Compound & Symmetry & Method & Average of the 8 shortest interatomic distances from the Ca site [angstrom] \\
\hline
CaSeS & #9 & DFT (LDA) & 2.914 \\